1. Ga2Te3 (Cc), (010) surface: r2SCAN+rVV10 E$_{surf}$ 0.43 J m-2
2. cubic CPbY$_3$ (Pm$\bar{3}$m, no. 221), (110) surface: r2SCAN E$_{surf}$ 1.26 J m-2
3. AgFe2AlTe4 (I-42m), (213) surface: r2SCAN+rVV10 (remark: may be polar) E$_{surf}$ 0.49 J m-2
4. tetragonal In$_2$SnTe (I$\bar{4}$2d, no. 122), (111) surface: r2SCAN+rVV10 E$_{surf}$ 0.56 J m-2